Calculated properties

With r²SCAN+rVV10, we obtain for O6ReV [Pc] a formation energy of -1.98 eV per atom. With r²SCAN+U, we obtain for F17Mn6Rb5 [Immm] a shear modulus of 28 GPa and a Young's modulus of 73 GPa.